PBEsol predicts that ZrIrGa5 [P4/mmm, no. 123] has a lowest q = 0 optical phonon frequency ν_opt (minus sign if imaginary) of 86.00 cm⁻¹, an e-ph resistivity at 300 K (I ∥ ab) of 22.66 uOhm cm, a ρc (phonon-limited, 300 K) of 52.35 uOhm cm, an electron-phonon coupling constant λ of 0.786 and a mean free path of electrons at 300 K of 4.672 nm.
PBEsol gives Pb5S2Se2Te [R3m] (-2% uniaxial strain along [0001]) a lowest q = 0 optical phonon frequency ν_opt (minus sign if imaginary) of 31.28 cm⁻¹.
HSE06 predicts that B19 MoIr [Pmma, no. 51] (uniaxial [001] strain of -3%) has a lowest q = 0 optical phonon frequency ν_opt (minus sign if imaginary) of -79.12 cm⁻¹.
PBEsol gives V2Ni2GeSi [P4mm, no. 99] a lowest q = 0 optical phonon frequency ν_opt (minus sign if imaginary) of 129.8 cm⁻¹, an e-ph resistivity at 300 K (I ∥ ab) of 51.73 uOhm cm, a ρc (phonon-limited, 300 K) of 19.75 uOhm cm, an electron-phonon coupling constant λ of 0.299 and a mean free path of electrons at 300 K of 3.439 nm.
r²SCAN+rVV10 gives In2PbF4 [I4/mmm] a lowest q = 0 optical phonon frequency ν_opt (minus sign if imaginary) of 53.93 cm⁻¹.
PET-OMAD-S (machine-learned potential) predicts that MgZn5Te6 [P3m1, no. 156] has a lowest q = 0 optical phonon frequency ν_opt (minus sign if imaginary) of 23.44 cm⁻¹.
PET-OMAD-S (machine-learned potential) gives InAuSb2 [Pmm2, no. 25] (same cell size and shape as InGaSb2) (remark: doubtful: the cells may differ in a second way, such as a distortion that only some of them made, so their differences needn't come from the stated change) a lowest q = 0 optical phonon frequency ν_opt (minus sign if imaginary) of 37.56 cm⁻¹.
WC gives GaAlN2 [P4/mmm] (at 6 GPa) a lowest q = 0 optical phonon frequency ν_opt (minus sign if imaginary) of 239.0 cm⁻¹.
HSE03 gives Mo2Si [I4/mcm, no. 140] a lowest q = 0 optical phonon frequency ν_opt (minus sign if imaginary) of 136.6 cm⁻¹.
PBEsol gives Ga2AlAs3 [I-4m2] (+1% biaxial strain in the (001) plane) a lowest q = 0 optical phonon frequency ν_opt (minus sign if imaginary) of 73.55 cm⁻¹, a lattice thermal conductivity (κxx + κyy + κzz)/3 at 300 K of 29.20 W m⁻¹ K⁻¹, an in-plane (⊥ c) lattice thermal conductivity at 300 K of 32.00 W m⁻¹ K⁻¹ and an isotopically pure lattice thermal conductivity κ_pure at 300 K, averaged over x, y and z of 29.60 W m⁻¹ K⁻¹.
PET-OMat-S (machine-learned potential) predicts that WRuCoNi [Pmmm, no. 47] (+3% isotropic strain within the (001) plane) has a lowest q = 0 optical phonon frequency ν_opt (minus sign if imaginary) of 83.20 cm⁻¹.
PBEsol gives BaZn2P2 [P-3m1] a lowest q = 0 optical phonon frequency ν_opt (minus sign if imaginary) of 72.03 cm⁻¹, a lattice thermal conductivity (κxx + κyy + κzz)/3 at 300 K of 6.230 W m⁻¹ K⁻¹, an in-plane (⊥ c) lattice thermal conductivity at 300 K of 6.915 W m⁻¹ K⁻¹, a c-axis κ_lat at 300 K of 4.860 W m⁻¹ K⁻¹ and an isotopically pure lattice thermal conductivity κ_pure at 300 K, averaged over x, y and z of 6.451 W m⁻¹ K⁻¹.